Calculations on a (010) slab of YAlO3 (thickness t ≈ 11 Å (ordered-cell indices)) with HISS yield a calculated direct band gap of 6.110 eV.
With HSE, we obtain for a (001) slab of YMoN3 (space group C2/c, No. 15) (film thickness 8.6 Å) a calculated direct band gap of 2.348 eV.